{"compound": "monoclinic O6 Tl2 W1", "space_group": "#13", "system": "element: Li", "method": "HSE", "mean binding energy of Li in the voids [eV]": 3.42, "mean voltage on filling with Li [V]": 3.42, "swelling on filling with Li [%]": 16.8, "calculated band gap once filled with Li [eV]": 2.34}
{"compound": "tetragonal strontium magnesium molybdate", "space_group": "#87", "system": "element: Li", "method": "r²SCAN", "mean binding energy of Li in the voids [eV]": 0.09, "mean voltage on filling with Li [V]": 0.09, "swelling on filling with Li [%]": 46.2, "Li atoms taken up per formula unit": 4, "energy above rivals once filled with Li [meV per atom]": 294}
{"compound": "rhombohedral Ca3 Mo1 O6", "space_group": "#167", "system": "element: Li", "method": "r²SCAN", "mean binding energy of Li in the voids [eV]": 1.76, "mean voltage on filling with Li [V]": 1.76, "swelling on filling with Li [%]": -0.9, "Li atoms taken up per formula unit": 0.5, "energy above rivals once filled with Li [meV per atom]": 43}
{"compound": "orthorhombic Mo2 O8 Pt1", "space_group": "#58", "system": "element: Li", "method": "HSE", "mean binding energy of Li in the voids [eV]": 3.72, "mean voltage on filling with Li [V]": 3.72, "swelling on filling with Li [%]": 28.5, "calculated band gap once filled with Li [eV]": 3.49}
{"compound": "orthorhombic Fe2 O12 W3", "space_group": "#60", "system": "element: Li", "method": "r²SCAN+U", "mean binding energy of Li in the voids [eV]": 3.01, "mean voltage on filling with Li [V]": 3.01, "swelling on filling with Li [%]": 1.6, "Li atoms taken up per formula unit": 2, "energy above rivals once filled with Li [meV per atom]": 53}
{"compound": "tetragonal Al1 Mn4 Sb4", "space_group": "#87", "system": "element: Li", "method": "r²SCAN", "mean binding energy of Li in the voids [eV]": 0.90, "mean voltage on filling with Li [V]": 0.90, "swelling on filling with Li [%]": 4.5, "energy above rivals once filled with Li [meV per atom]": 118}
{"compound": "monoclinic Ba1 O8 P2 V1", "space_group": "#12", "system": "element: Li", "method": "r²SCAN+U", "mean binding energy of Li in the voids [eV]": 2.99, "mean voltage on filling with Li [V]": 2.99, "swelling on filling with Li [%]": -0.6, "energy above rivals once filled with Li [meV per atom]": -3}
{"compound": "rhombohedral Al1 O8 V4", "space_group": "#160", "system": "element: Li", "method": "r²SCAN+U", "mean binding energy of Li in the voids [eV]": 3.81, "mean voltage on filling with Li [V]": 3.81, "swelling on filling with Li [%]": 1.6, "energy above rivals once filled with Li [meV per atom]": 13}
{"compound": "orthorhombic tungsten trioxide", "space_group": "#57", "system": "element: Li", "method": "HSE", "mean binding energy of Li in the voids [eV]": 2.11, "mean voltage on filling with Li [V]": 2.11, "swelling on filling with Li [%]": -1.7, "calculated band gap once filled with Li [eV]": 0.00}
{"compound": "trigonal K4 Mo2 O12 Tl1 V1", "space_group": "#147", "system": "element: Li", "method": "r²SCAN", "mean binding energy of Li in the voids [eV]": 2.85, "mean voltage on filling with Li [V]": 2.85, "swelling on filling with Li [%]": -0.6, "Li atoms taken up per formula unit": 0.5, "energy above rivals once filled with Li [meV per atom]": 49}